Computed values

Crystal, Space group, Case, Method, Remark, Surface energy [J/m²]
Pd3Ni2, C2/c, "(110) surface, 8.2 Å film", DFT (PBEsol), -, 2.06
BiScS3, P21/m, "(100) facet, 6.1 Å thin film", r2SCAN+SOC, doubtful: it includes the strain energy of another functional's geometry, 0.38
Hf4CN3, P-3m1, "(10-10) facet, 8.2 Å thin film", PET-MAD-S 1.6 (machine-learned potential), -, 2.63
NiMoTi2, P4/mmm, "(110) facet, 8.7 Å thin film", DFT (PBEsol), -, 2.35
ScY4Se4, I4/m, "(110) facet, 12.3 Å thin film", DFT (PBEsol), -, 0.87
BaHgAsF, P4/nmm, "(100) surface, 8.9 Å film", SevenNet-0 (machine-learned potential), -, 0.31
Ga2Sc5N7, C2/m, "(001) facet, 13.7 Å thin film", DFT (LDA), doubtful: it includes the strain energy of another functional's geometry, 2.20
Cs2PoCl2Br4, I4/mmm, "(101) facet, 18.8 Å thin film", hybrid DFT (HSE06), -, 0.04
GeO2, Pna21, "(010) facet, 10.8 Å thin film", HSEsol, doubtful: it includes the strain energy of another functional's geometry, 1.64
Ca2PdCuAl4, Amm2, "(010) surface, 6.2 Å film", vdW-DF2, doubtful: it includes the strain energy of another functional's geometry, 0.94
GaIrFe, P-62m, "(10-10) facet, 4.1 Å thin film", PET-OMat-S (machine-learned potential), -, 1.72
Nb2HfC3, P-3m1, "(10-10) facet, 11.0 Å thin film", DFT (PBEsol), -, 3.87
AlAu2Zr, P63/mmc, "(10-10) facet, 7.6 Å thin film", DFT (r2SCAN), -, 1.73
NbTa8, I4/mmm, "(110) facet, 20.9 Å thin film", hybrid DFT (HSE06), doubtful: it includes the strain energy of another functional's geometry, 2.63
BiTlNaRb, R3m, "(11-20) facet, 5.3 Å thin film", hybrid DFT (HSE06), -, 0.20
Ca2CrNbO6, P21/c, "(010) surface, 5.5 Å film", DFT (r2SCAN), not the ground state, 1.39
SnGaBa2As, P21/m, "(010) facet, 9.2 Å thin film", MS0, doubtful: it includes the strain energy of another functional's geometry, 0.65
Ni8PtCo4, C2/m, "(100) facet, 11.7 Å thin film", DFT (PBEsol), -, 2.79
Sc4SbTe3, I4/mmm, "(100) facet, 8.7 Å thin film", DFT (LDA), doubtful: it includes the strain energy of another functional's geometry, 0.59
Cd4ZnSeTe4, Cm, "(010) surface, 8.9 Å film", DFT (r2SCAN), -, 0.27
Zn5MgO6, C2/m, "(100) facet, 19.1 Å thin film", hybrid DFT (HSE06), -, 0.70
LiRbCl2, P4/nmm, "(100) facet, 4.7 Å thin film", hybrid DFT (HSE06), -, 0.17
CsHO, Pnma, "(100) facet, 6.6 Å thin film", DFT (r2SCAN), -, 0.23
HfBaSe3, Cmcm, "(001) facet, 7.8 Å thin film", HISS, doubtful: it includes the strain energy of another functional's geometry, 0.44
Co3Ti2Ge, P63/mmc, "(10-10) facet, 8.3 Å thin film", DFT (LDA), doubtful: it includes the strain energy of another functional's geometry, 2.97
Cd5SeTe4, I-4m2, "(100) facet, 6.8 Å thin film", MACE-MPA-0 (machine-learned potential), -, 0.19
Zr3Fe2Si4, C2/m, "(010) facet, 7.8 Å thin film", DFT (PBEsol), -, 2.36
VMnKF6, P312, "(11-20) facet, 5.5 Å thin film", SevenNet-0 (machine-learned potential), -, 0.41
Mo2Nb6Ta, C2/m, "(100) facet, 4.9 Å thin film", hybrid DFT (HSE06), doubtful: it includes the strain energy of another functional's geometry, 2.90
Cu7Co, P21/m, "(010) facet, 3.7 Å thin film", HSEsol, doubtful: it includes the strain energy of another functional's geometry, 1.77
Al4N2PAs, P3m1, "(11-20) facet, 5.3 Å thin film", SevenNet-l3i5 (machine-learned potential), -, 0.45
AuTiZr2, P4/mmm, "(110) facet, 8.8 Å thin film", hybrid DFT (HSE06), doubtful: it includes the strain energy of another functional's geometry, 1.67